Within DFT-HSE06, LiAgCl2 (P63mc) is found to have a calculated direct band gap of 4.40 eV.